When a (001)-oriented TiCuGe surface (Pnma, No. 62) (top layer Cu, then Cu and, on the other side, top layer Ge, then Ti) is calculated with r²SCAN, the surface energy averaged over both terminations is 1.78 J/m^2 and the average isotropic surface stress (positive = tensile) is 1.6 N/m. When the (01-12) surface of ZrCo3B2 (R-3m) (ending in half a plane of Co over ZrCoB2 and, on the other side, ending in half a plane of Co over Zr) is calculated with r²SCAN, the surface energy averaged over both terminations is 3.14 J/m^2 and the average isotropic surface stress (positive = tensile) is 3.1 N/m. We ran r²SCAN on the (110) surface of Ti3Sn7O20 (Cmmm) (ending in 5 O over Ti2Sn3 and, on the other side, ending in 5 O over TiSn4) and found that its surface energy averaged over both terminations is 1.27 J/m^2 and its average isotropic surface stress (positive = tensile) is 1.2 N/m. When a (110)-oriented filled skutterudite ThRu4P12 surface (top layer P, then 2 P and, on the other side, top layer 2 P, then Ru2P2) is calculated with r²SCAN, the surface energy averaged over both terminations is 1.74 J/m^2 and the average isotropic surface stress (positive = tensile) is 0.2 N/m. When a (11-1)-oriented Se2S surface (C2, No. 5) (top layer a half layer of Se, then Se and S and, on the other side, top layer a half layer of Se, then S) is calculated with r²SCAN+rVV10, the surface energy averaged over both terminations is 0.24 J/m^2 and the average isotropic surface stress (positive = tensile) is 0.2 N/m. We ran r²SCAN on a (100)-oriented BaSrNb4O12 surface (P4/mmm, No. 123) (top layer a half layer of O, then SrNb2O2 and, on the other side, top layer a half layer of O, then BaNb2O2) and found that its surface energy averaged over both terminations is 1.06 J/m^2 and its average isotropic surface stress (positive = tensile) is 0.1 N/m. We ran r²SCAN on the (111) surface of Sr3CaCu4O8 (Pmmm) (ending in SrO over CuO, SrO, CuO and CaO and, on the other side, ending in CuO over SrO, CuO and CaO) and found that its surface energy averaged over both terminations is 1.14 J/m^2, its E − E_VBM of occupied surface states is 0.14 eV and its average isotropic surface stress (positive = tensile) is 0.4 N/m. We ran r²SCAN on a (10-11)-oriented Ba4SrCa8 surface (R-3m, No. 166) (top layer Ca, then Sr and, on the other side, top layer Ba, then Ca, Ca, Ba, Ca, Ca, Ba, Ca and Ca) and found that its surface energy averaged over both terminations is 0.48 J/m^2 and its average isotropic surface stress (positive = tensile) is 0.2 N/m. We ran r²SCAN on the (100) surface of Cr3Ir (Pm-3n) (ending in Cr2Ir over Cr and, on the other side, ending in Cr over Cr2Ir) and found that its surface energy averaged over both terminations is 2.49 J/m^2 and its average isotropic surface stress (positive = tensile) is -0.4 N/m. When a (001)-oriented BaAg2GaSn surface (Imm2, No. 44) (top layer a half layer of Ag, then Ba and, on the other side, top layer a half layer of Ag, then Sn) is calculated with r²SCAN, the surface energy averaged over both terminations is 0.78 J/m^2 and the average isotropic surface stress (positive = tensile) is 0.6 N/m. We ran r²SCAN on a (103)-oriented La3Ni2P2N3 surface (I4/mmm, No. 139) (top layer La, then Ni and, on the other side, top layer La, then La and Ni) and found that its surface energy averaged over both terminations is 1.61 J/m^2 and its average isotropic surface stress (positive = tensile) is 0.1 N/m. We ran r²SCAN on a (210)-oriented Mg2Ir5SiB2 surface (P4/mbm, No. 127) (top layer MgIrSi (out of Mg2Ir3Si), then Mg and, on the other side, top layer MgIr2 (out of Mg2Ir3Si), then Mg) and found that its surface energy averaged over both terminations is 2.36 J/m^2 and its average isotropic surface stress (positive = tensile) is 2.2 N/m. We ran r²SCAN on a (001)-oriented CdZnGe2As4 surface (I-4, No. 82) (top layer a half layer of As, then ZnGe and, on the other side, top layer a half layer of As, then CdGe) and found that its surface energy averaged over both terminations is 0.73 J/m^2 and its average isotropic surface stress (positive = tensile) is 1.0 N/m. We ran r²SCAN on a (0001)-oriented Zr5Sn3S surface (P6_3/mcm, No. 193) (top layer Zr2S, then Zr3Sn3 and, on the other side, top layer Zr3Sn3, then Zr2S) and found that its surface energy averaged over both terminations is 1.56 J/m^2 and its average isotropic surface stress (positive = tensile) is 1.1 N/m. We ran r²SCAN on the (001) surface of LuPd2Si2 (I4/mmm) (ending in half a plane of Si over Lu and, on the other side, ending in half a plane of Si over 2 Pd) and found that its surface energy averaged over both terminations is 1.65 J/m^2 and its average isotropic surface stress (positive = tensile) is 1.4 N/m. When a (20-1)-oriented AgCoTe4 surface (C2/m, No. 12) (top layer a half layer of Te, then Ag and, on the other side, top layer a half layer of Te, then Te and Co) is calculated with r²SCAN+rVV10, the surface energy averaged over both terminations is 0.63 J/m^2 and the average isotropic surface stress (positive = tensile) is 1.1 N/m.